Computed values

the oxygen vacancy (V_O) with adjacent lanthanum-for-hafnium substitution (2 La for 2 Hf) near the interface of amorphous In3GaZn2O8 with amorphous HfO2 (0.1 Å into the amorphous HfO2 from interface 1) was studied in r2SCAN (remark: one site in one model; the same calculation in HSE06 missed its lab check), where its (+2/0) charge transition level above the VBM of amorphous In3GaZn2O8 equals 0.11 eV.
Within TASK, near-interface oxygen vacancy in a-Al2O3/a-In3GaZn2O8 (4.2 Å into the amorphous Al2O3 from interface 1, at a site bonded to 3 Al) (remark: one site in one model; one charge is only metastable; the same calculation in HSE06 missed its lab check) is found to have a (+1/0) charge transition level above the VBM of amorphous In3GaZn2O8 of 3.01 eV.